According to r2SCAN+rVV10 shifted to the HSE06 gap, C24H26N2O18 in P-1 has a n(0) of 1.72, a high-frequency dielectric constant ε∞ of 2.96, an optical constant n at 589 nm of 1.76, a long-wavelength refractive-index anisotropy of 0.282, an optical anisotropy Δn (589 nm) of 0.323 and an Abbe no. of 24.
According to r2SCAN+U, MnSeO4 (manganese(II) selenate) in Cmcm has a bulk modulus B0 of 62 GPa.
At the DFT (r2SCAN) level, YCu2Al in Fm-3m shows a minimum Cu–Al interatomic distance of 2.78 angstrom and a minimum Y–Cu interatomic distance of 2.78 angstrom.
According to hybrid DFT (HSE06), Na4CdTeO6 in C2 has a computed band-gap energy of 3.63 eV.
According to DFT (r2SCAN), Hf3Mn8Al in Cm has a n(Hf 5d) per atom summed over filled states of 3.3, a barycentre of the filled part of the Hf 5d band referenced to the Fermi energy of -2.00 eV, a n(Mn 3d) per atom summed over filled states of 5.7, a barycentre of the filled part of the Mn 3d band referenced to the Fermi energy of -2.71 eV, a n(Al 3p) per atom summed over filled states of 2.7 and a barycentre of the filled part of the Al 3p band referenced to the Fermi energy of -3.10 eV.
At the r2SCAN+rVV10 level, CrVTe4 in C2/m shows a n(Cr 3d) per atom summed over filled states of 5.0, a barycentre of the filled part of the Cr 3d band referenced to the Fermi energy of -1.85 eV, a n(V 3d) per atom summed over filled states of 3.8, a barycentre of the filled part of the V 3d band referenced to the Fermi energy of -1.56 eV, a n(Te 5s) per atom summed over filled states of 1.8 and a barycentre of the filled part of the Te 5s band referenced to the Fermi energy of -10.95 eV.
According to hybrid DFT (HSE06), MgNi2O4 in I4_1/a has a computed band-gap energy of 1.95 eV.
According to DFT (r2SCAN), Hf3Zr3Al2 in R32 (remark: metallic, and in good metals electrons carry most of the heat) has a K/G of 1.82, a longitudinal wave speed cL of 4.61 km s⁻¹, a transverse sound velocity of 2.60 km s⁻¹, a mean sound velocity vm of 2.89 km s⁻¹, a Debye temperature of 312 K and a κ_min of 0.72 W/(m K).